At the r2SCAN level, C on O's site with added H near the interface of amorphous Al2O3 on amorphous InGaZnO4 (2.8 Å into the amorphous InGaZnO4 from interface 1) (remark: one site in one model; shallow levels aren't counted; the passivant doesn't stay bonded at the defect; includes a wider rearrangement of the stack; its depth differs with its charge) shows a stable defect charge from VBM to CBM of amorphous InGaZnO$_{4}$ of 7 e.